{"formula": "post-perovskite MgGeO3", "sg": "Cmcm", "case": "Fe substituting for Ge, 8.33% Fe", "xc": "DFT (PBEsol)", "net spin moment of the cell [μB]": 2, "largest spin moment on one atom [μB]": 1.593}
{"formula": "ordered Hg₀.₆Zn₀.₄Te", "sg": "Cm", "case": "substitutional vanadium on the zinc site, on 1 of 6 sublattice sites", "xc": "DFT-LDA", "remark": "doubtful: the moment doesn't fit the electron count, so bands are partly filled on this k-mesh", "net spin moment of the cell [μB]": 2.889, "largest spin moment on one atom [μB]": 2.978}
{"formula": "perovskite potassium zinc trifluoride", "sg": "Pm3̄m", "case": "point defect Ba_{K}, on 1 of 8 sublattice sites", "xc": "r²SCAN+D4", "remark": "doubtful", "net spin moment of the cell [μB]": 0.407, "largest spin moment on one atom [μB]": 0.021}
{"formula": "ZnTiNb₂O₈", "sg": "P2", "case": "point defect In_{Zn}, on 1 of 4 sublattice sites", "xc": "vdW-DF-C09", "remark": "doubtful", "net spin moment of the cell [μB]": 0.439, "largest spin moment on one atom [μB]": 0.067}
{"formula": "Ba₂ScFeO₆", "sg": "Fm3̄m", "case": "point defect V_{Sc}×, simulation box of 40 atoms", "xc": "r2SCAN meta-GGA", "remark": "not the ground state", "net spin moment of the cell [μB]": 15, "largest spin moment on one atom [μB]": 2.434}
{"formula": "trirutile Ta₂VO₆", "case": "point defect Pb_{Ta}, on 1 of 8 sublattice sites", "xc": "mBEEF", "remark": "not the ground state", "net spin moment of the cell [μB]": 8.999, "largest spin moment on one atom [μB]": 2.189}
{"formula": "wurtzite MgTe", "sg": "P63mc", "case": "Na substituting for Mg, 1 in 18", "xc": "r2SCAN meta-GGA", "net spin moment of the cell [μB]": 0.997, "largest spin moment on one atom [μB]": 0.117}
{"formula": "Sc₂In₃AlN₆", "sg": "Pmm2", "case": "point defect V_{Sc}× (site 2 of 2), simulation box of 48 atoms", "xc": "r2SCAN meta-GGA", "remark": "doubtful: the moment doesn't fit the electron count, so bands are partly filled on this k-mesh", "net spin moment of the cell [μB]": 2.392, "largest spin moment on one atom [μB]": 0.325}